r²SCAN+rVV10 gives the (11-20) surface plane of ScBi3S6 (space group R-3, no. 148) a valence band maximum below the vacuum level of 5.62 eV.
r²SCAN+rVV10 predicts that the (10-14) surface plane of ordered CaTe0.5Se0.5 (space group R-3m, no. 166) has a valence band maximum below the vacuum level of 4.71 eV.
r2SCAN meta-GGA gives the (10-11) surface plane of Pa2CaCO4 (space group R-3m, no. 166) a valence band maximum below the vacuum level of 4.10 eV.
r2SCAN meta-GGA predicts that the (100) surface plane of γ′-V2O5 (space group Pnma, no. 62) has a valence band maximum below the vacuum level of 8.39 eV.